ZnCd4S3Te2 (P1, #1) by PBEsol (remark: doubtful) → mean electronic relative permittivity 7.697, long-wavelength refractive index (mean over directions) 2.774
In2SSe2 (Imm2, #44) by r²SCAN → bulk modulus 24 GPa
Ca3Cd2Al (P4/mmm, #123), on the lattice of Ca3Mg2Al by HSE06 → density of states within about 0.2 eV of the Fermi level 0.496 states/eV per atom
ordered In0.75Al0.25Bi (P-4m2, #115) by PET-OMat-S (machine-learned potential) (remark: without LO-TO splitting) → highest zone-center phonon 256 cm⁻¹